r2SCAN run on (1 1 2)-oriented AlAcSi surface (#12) finished: surface formation energy = 0.90 J m⁻²
r²SCAN+rVV10 run on ordered LiBa0.5Sr0.5Sb (#31) finished: mean atomic volume = 28.9 A^3/atom